Computed values

Crystal; Symmetry; Case; Method; Remark; Surface energy per unit area [J/m^2]
CuAl2-type NiTa₂(100) slab; -; film 9.2 angstroms in thickness; DFT-HSE06; doubtful: it includes the strain energy of another functional's geometry; 3.0
AgAu₅Pd₆(001) slab; P2/m; film 20.6 angstroms in thickness; EAM (force field); -; 1.3